Computed values

Ruddlesden–Popper Sr3Ti2O7, scandium substituting for titanium, 1/8 substitution by N12 (remark: doubtful: the moment doesn't fit the electron count, so bands are partly filled on this k-mesh) -> net μ_spin per cell 0.798 Bohr magnetons, largest local magnetic moment (spin contribution) 0.085 Bohr magnetons
BaMnPtO6 (P312), neutral vacant barium site, calculated in a cell of 54 atoms by r2SCAN -> net μ_spin per cell 4 Bohr magnetons, largest local magnetic moment (spin contribution) 2.356 Bohr magnetons
SnGeSi2O8 (P2/m), neutral vacant germanium site, calculated in a cell of 48 atoms by PBEsol (remark: doubtful: the moment doesn't fit the electron count, so bands are partly filled on this k-mesh) -> net μ_spin per cell 3.441 Bohr magnetons, largest local magnetic moment (spin contribution) 0.366 Bohr magnetons
MgPt2Ni (P4/mmm), neutral vacant nickel site, calculated in a cell of 32 atoms by r2SCAN+rVV10 (remark: doubtful) -> net μ_spin per cell 8.183 Bohr magnetons